DFT results

## 5-layer stack of WS2 in AbA BcB CbC BcB AbA stacking, sites lettered from the bottom, anions in capitals
rev-vdW-DF2 results
remark: not checked against measurements
mean electrostatic potential at layer 2's atoms minus layer 1's (from the bottom): -52.4 mV
mean electrostatic potential at layer 3's atoms minus layer 2's (from the bottom): -0.7 mV
mean electrostatic potential at layer 4's atoms minus layer 3's (from the bottom): 0.7 mV
mean electrostatic potential at layer 5's atoms minus layer 4's (from the bottom): 52.4 mV

## 5-layer stack of WSe2 in AbA CaC AbA BaB AcA stacking, sites lettered from the bottom, anions in capitals
DFT-LDA results
remark: not checked against measurements
mean electrostatic potential at layer 2's atoms minus layer 1's (from the bottom): 75.9 mV
mean electrostatic potential at layer 3's atoms minus layer 2's (from the bottom): -62.2 mV
mean electrostatic potential at layer 4's atoms minus layer 3's (from the bottom): -2.1 mV
mean electrostatic potential at layer 5's atoms minus layer 4's (from the bottom): -76.9 mV

## 5-layer stack of BN in Ab Ca Bc Ab Ba stacking, sites lettered from the bottom, anions in capitals
rev-vdW-DF2 with spin-orbit coupling results
remark: not checked against measurements
mean electrostatic potential at layer 2's atoms minus layer 1's (from the bottom): -108.1 mV
mean electrostatic potential at layer 3's atoms minus layer 2's (from the bottom): -140.2 mV
mean electrostatic potential at layer 4's atoms minus layer 3's (from the bottom): -139.8 mV
mean electrostatic potential at layer 5's atoms minus layer 4's (from the bottom): -30.8 mV